rhombohedral PaHoO₄ (R-3m) by DFT (r2SCAN) → self-trapped hole level depth 1.59 eV, energy gain upon hole self-trapping 0.50 eV
Cs2SnF4 (Pnma) by DFT (r2SCAN) → K0 19 GPa